First-principles data

When ordered W0.25Mo0.75S2 [No. 187] is calculated with HSE06+D3(BJ), the enthalpy of formation is -1.06 eV atom⁻¹.
When Ag2CdGeS4 [I-4] (+0.75% biaxial strain in the (001) plane) is calculated with MACE-MPA-0 (machine-learned potential) (remark: without LO-TO splitting), the highest-frequency Γ mode without LO–TO splitting is 330 cm-1.